Calculated properties

Formula, Space group, Theory, Result
K2HfSb2O6, P-3m1, r2SCAN+rVV10, electron eff. mass (ab plane) 0.80 m_0; electron effective mass along the c axis 0.86 m_0
Pt5Sb2 (platinum antimonide), "Cmcm, no. 63", r2SCAN, plasma frequency 3.52 eV; root mean square (RMS) electron velocity on the Fermi surface 4.01 ×10⁵ m/s; electrical resistivity times electron MFP 17.6 ×10⁻¹⁶ Ω m²; smallest intraband plasma frequency 2.80 eV; max. plasma freq. 4.22 eV; product of bulk resistivity and mean free path (ρ0λ) along the optimal axis 12.1 ×10⁻¹⁶ Ω m²
MgZnGe (magnesium zinc germanide), "Pnma, no. 62", r2SCAN, Zn 3d PDOS at EF (states/eV/Zn atom) 0.010; Ge 4s PDOS at EF (states/eV/Ge atom) 0.018; Ge 4p PDOS at EF (states/eV/Ge atom) 0.28
Dy3PbC (dysprosium lead carbide), "Pm-3m, no. 221", r2SCAN, average Bader volume of Dy 18.5 Å³; average Bader volume of Pb 43.7 Å³; average Bader volume of C 17.7 Å³
As1 Li3 Se4, "Pmn21, no. 31", r2SCAN, m*_DOS (electrons) 1.8 m_0; electron effective density of states (Nc) at 300 K 6.1e+19 per cm³; E_CB2 − E_CB1 0.00 eV; valence-band hole effective mass 1.7 m_0; valence-band density-of-states effective mass 1.5 m_0; effective valence band density of states (300 K) 4.8e+19 per cm³
ordered Hf0.5Ti0.5O2, "I41/a, no. 88", r2SCAN, mh (∥ ab) 1.9 m_0; hole effective mass along [001] 3.6 m_0
C1 La2 O5, "Cmcm, no. 63", r2SCAN, electron occupation of the 5d subshell per lanthanum atom 1.1; centre of gravity of the occupied La 5d states with respect to the top of the valence band -2.01 eV; electron occupation of the 4f subshell per lanthanum atom 0.2; centre of gravity of the occupied La 4f states with respect to the top of the valence band -1.10 eV; electron occupation of the 2p subshell per carbon atom 1.4; centre of gravity of the occupied C 2p states with respect to the top of the valence band -6.15 eV
Hf6 N1 O1, "P-31c, no. 163", r2SCAN, electron occupation of the 5d subshell per hafnium atom 2.8; occupied Hf 5d band center relative to the Fermi level -1.97 eV; electron occupation of the 2p subshell per oxygen atom 4.8; occupied O 2p band center relative to the Fermi level -7.43 eV; electron occupation of the 2p subshell per nitrogen atom 4.1; occupied N 2p band center relative to the Fermi level -5.36 eV
B12 H12 Zr1, "C2/c, no. 15", r2SCAN, net magnetization 0.00 μB/atom
Pb4SeS3, R-3m, r2SCAN+rVV10 shifted to the HSE06 gap, calculated E_onset − Eg 0.16 eV; photon energy at which the direct absorption coefficient reaches 10 μm⁻¹ 1.93 eV; direct contribution to the absorption coefficient at 589 nm 14 per μm; photovoltaic efficiency limit of a 0.5 μm film from direct optical transitions 22.4 %
Ac3CuMn2O9, P-3m1, r2SCAN+U, abs(m_spin) on Cu (SOC) 0.62 μ_B; abs(m_spin) on Mn (SOC) 3.02 μ_B; total spin mag. moment incl. SO coupling 6.00 μB per formula unit
MgPdAl, Pbcm, r2SCAN, resistivity–mean free path product along the worst axis 29.4 ×10⁻¹⁶ Ω m²
Sr4Ag intermetallic, "Pm-3m, no. 221", r2SCAN, on-site magnetic moment m_Ag -0.04 μ_B
C16H19FO, "P21, no. 4", r2SCAN+rVV10, convex hull distance ΔE_hull 132 meV per atom; cohesive energy of the solid 4.83 eV/atom; mass density 1.35 g/cm^3
TaNiSi (tantalum nickel silicide), "P21/m, no. 11", r2SCAN, mean atomic volume 13.3 Å³/atom
Sc3Mn3Al7Si5, P63/mmc, r2SCAN, net magnetization 0.00 μB/atom
B6 Cu9 O22 Ti2, "P-1, no. 2", r2SCAN, rate of change of the band gap with pressure 2.8 meV/GPa; calculated V(dE_g/dV) -0.10 eV; calculated rate of change of the minimum vertical gap with the natural logarithm of volume -0.11 eV; volume scaling exponent of the magnetic moment -0.02; bulk modulus (K) 37.6 GPa
Al2 Cl2 O5 Sr3, "P212121, no. 19", HSE06, calculated min. direct gap 5.87 eV; calculated Eg (with SOC) 5.87 eV
Mn2TiSe6 (manganese titanium selenide), "C2/m, no. 12", r2SCAN+rVV10, largest local spin moment inside an integration sphere 3.16 μ_B
Cu3AlTe4 (copper aluminum telluride), "P-43m, no. 215", r2SCAN, density of states at the Fermi energy 0.65 per eV per atom
NiRuAs, P21/m, r2SCAN, shortest Ni–As distance 2.26 Å; shortest Ru–As distance 2.39 Å
La5Au2Bi intermetallic, "I4/mcm, no. 140", r2SCAN, stiffness matrix element C11 68.8 GPa; stiffness matrix element C12 37.9 GPa; stiffness matrix element C13 43.5 GPa; stiffness matrix element C33 59.6 GPa; stiffness matrix element C44 21.8 GPa; stiffness matrix element C66 17.2 GPa
CaMg2Pd2As2 (calcium magnesium palladium arsenide), "R-3m, no. 166", HSE06, calculated energy band gap 0.00 eV
Sc2Ga, P63/mmc, r2SCAN, E_f -0.54 eV/atom